Calculated properties

r²SCAN run on hexagonal Zr2NbC3 (P63/mmc, No. 194) finished: bulk modulus B = 255 GPa
r²SCAN run on Na2TiMoO6 (C2) finished: net magnetization = 0.00 Bohr magnetons per atom
r²SCAN run on Hf (Fm-3m) finished: mean specific surface energy of the Wulff polyhedron = 1.81 J m-2, flatness of the Wulff construction = 1, elongation of the Wulff shape = 1, sphericity (Wulff construction) = 0.97, formation energy of a 5-nanometer particle = 0.400 eV atom⁻¹
HSE run on tetragonal ordered ZnTe0.5S0.5 (I-42d, No. 122) finished: theoretical lowest direct bandgap = 2.58 eV, theoretical band gap in the presence of spin-orbit coupling = 2.44 eV; vs measured: ZnTe0.5S0.5 (alloy): band gap 2.36 eV